## ruthenium interfacial diffusion at the coincidence-lattice interface of Cu(111) against Ti(0001), 4:3 surface cells in registry, relative rotation 30°, titanium strained by -0.6% and -0.6%
GGA-PBEsol results
remark: the same calculation in r2SCAN missed its lab check; an idealized interface; metastable, as the host can rebuild around the defect
migration barrier of the pair of substitutional Ru and a vacancy on Cu sites (along [-101]): 1.16 eV
migration barrier of the pair of substitutional Ru and a vacancy on Cu sites (along [1-21]): 1.16 eV